Ni2PtSb6 in P-31m, no. 162 by r2SCAN -> permittivity at 633 nm (ε1) 1.4, permittivity at 633 nm (ε2) 45
PuP2S6 in P4_2/m, no. 84 by r2SCAN+rVV10 shifted to the HSE06 gap -> calculated onset above band gap 0.09 eV, onset of direct absorption at 10 per μm 1.74 eV, direct absorption at 589 nm 16 per μm, efficiency of an ideal solar cell 0.5 μm thick by direct absorption 30.6 %
V2MoRh in P4/mmm, no. 123 by r2SCAN with spin–orbit coupling -> magnetic anisotropy constant 0.29 MJ/m³, magnetic anisotropy energy 0.033 meV per magnetic atom, spin magnetisation 0.17 T
Ba2CuSi2O7 in C2/c by r2SCAN -> nearest neighbours (Si–O) 1.60 Å, nearest neighbours (Cu–O) 1.93 Å, nearest neighbours (Ba–O) 2.62 Å
Sr5Ca in Pmmn, no. 59 by r2SCAN -> log moment slope with log volume 3.30, hydrostatic bulk modulus 12.1 GPa
BaAl2Si2 in P-3m1, no. 164 by r2SCAN -> reflectance (450 nm) 49 %, reflectance (550 nm) 41 %, reflectance (633 nm) 39 %, reflectance (650 nm) 39 %
Ta2Pd9Al in P4/mmm, no. 123 by r2SCAN -> absorption of a small sphere in water (400 to 700 nm) 8.6 μm²/μm³, absorption of a small sphere in water (700 to 1350 nm) 2.3 μm²/μm³
Y2CuAg in P4/mmm, no. 123 by r2SCAN -> volume 22.4 Å³/atom